1. amorphous Al2O3 with 7.2 OH per nm², acetylacetone (enol) adsorbed, 1.11 nm² cell, gas at 10 Pa: transition-state theory on optB88-vdW//r²SCAN+rVV10 (remark: not checked against measurements; one patch of a glass that a learned potential made; the slab has a lower form) lg θeq for molecular adsorption at 250 °C, with no reactions considered -1.0
2. pristine W(110), HfCl4 adsorbed on a full inhibitor layer of pentanenitrile (bound by BuCN → C5H8N* + ½ H2; 2.7 per nm²), less one molecule per cell,, supercell area 1.48 nm², p_gas = 10 Pa: transition-state theory on r²SCAN+rVV10 (remark: not checked against measurements; with estimated vibrations) lg θeq for molecular adsorption at 250 °C, with no reactions considered 0.0
3. methyl-terminated amorphous SiO2 with residual OH (2.8 Si-CH3 and 1.4 OH per nm²), a model of SiOCH, H2O adsorbed on a full inhibitor layer of butylphosphonic acid (bound by BuPO3H2 + OH* → PC4H10O3* + H2O; 0.7 per nm²), supercell area 1.45 nm², p_gas = 10 Pa: transition-state theory on ωB97M-V//r²SCAN+rVV10 (remark: r2SCAN+rVV10 missed its lab check on layers' densities and losses; one patch of a glass that a learned potential made; the slab may have a lower form) lg θeq for molecular adsorption at 250 °C, with no reactions considered -7.7
4. bare Cu(111), tetraisopropoxohafnium adsorbed on a full inhibitor layer of acetylacetone (enol) (bound by Hacac → C5H7O2* + ½ H2; 2.7 per nm²), 1.48 nm² cell, gas at 10 Pa: transition-state theory on optB88-vdW//r²SCAN+rVV10 (remark: not checked against measurements; the inhibitors move aside, over an unknown barrier; with estimated vibrations) lg θeq for molecular adsorption at 250 °C, with no reactions considered -4.7
5. amorphous Si3N4 with surface densities of 4.3 NH2 and 4.3 NH per nm², Mo(CO)6 adsorbed on a full inhibitor layer of acetylacetone (enol) (bound by Hacac + NH2* → C5H7O2* + NH3; 3.4 per nm²), supercell area 1.16 nm², p_gas = 10 Pa: transition-state theory on optB88-vdW//r²SCAN+rVV10 (remark: not checked against measurements; one patch of a glass that a learned potential made; the slab has a lower form; with estimated vibrations) lg θeq for molecular adsorption at 250 °C, with no reactions considered -7.4
6. pristine Ru(0001), tricarbonyl(1,3-cyclohexadiene)ruthenium adsorbed on a full inhibitor layer of 3-hexyne (bound by hexyne → C6H9* + ½ H2; 3.2 per nm²), supercell area 1.57 nm², p_gas = 10 Pa: transition-state theory on rev-vdW-DF2//r²SCAN+rVV10 (remark: not checked against measurements; with estimated vibrations) lg θeq for molecular adsorption at 250 °C, with no reactions considered -11.1
7. amorphous HfO2 with 6.7 OH per nm², tetrakis(tert-butoxo)hafnium adsorbed on a full inhibitor layer of butylphosphonic acid (bound by BuPO3H2 + OH* → PC4H10O3* + H2O; 3.3 per nm²), less one molecule per cell,, 1.19 nm² cell, gas at 10 Pa: transition-state theory on rev-vdW-DF2//r²SCAN+rVV10 (remark: not checked against measurements; crowded by its periodic images; one patch of a glass that a learned potential made; with estimated vibrations) lg θeq for molecular adsorption at 250 °C, with no reactions considered -7.6
8. model native oxide of W: a-WO3, 4.1 OH nm⁻², MoCl5 adsorbed on a full inhibitor layer of bis(dimethylamino)dimethylsilane (bound by SiMe2(NMe2)2 + 2 H* → SiC4H13N* + C2H7N; 2.0 per nm²), less one molecule per cell,, supercell area 1.46 nm², p_gas = 10 Pa: transition-state theory on optB88-vdW//r²SCAN+rVV10 (remark: not checked against measurements; one patch of a glass that a learned potential made; with estimated vibrations) lg θeq for molecular adsorption at 400 °C, with no reactions considered -0.2